hexagonal Ru (P63/mmc), (0001) cleavage through a layer of substitutional Cu on Ru sites, 7.9 Cu per nm² or 1 per 2 primitive cells of the plane, neutral cell, cut between atomic planes 2.13 Å apart, with Cu on the relaxed surface after cleaving
functional: r2SCAN
remark: r2SCAN probably overstates the clean faces' magnetism
Bader charge on Cu: 0.03 e
shortest copper-ruthenium distance: 2.638 Å
z(Cu) − z(topmost host atom): 0.11 Å

clean Cu(111), surface Cu atom (bonded to 11 Cu, and to Al of the adsorbate; 2.0 Å below the adsorbate-free surface's top heavy atom; one of 3 alike) beside the adsorbed product of the step AlMe* → Al* + Me* (earlier: AlMe3 monomer dissociates at its bond to Me, then the fragment gives Me to the face), coverage 1.14 per nm²
functional: r2SCAN on r2SCAN+rVV10 geometries
remark: the product may have lower forms
Bader charge on Cu in the ground state: -0.07 e
net Bader charge of the core-ionized copper atom, core-hole charge included: 0.47 e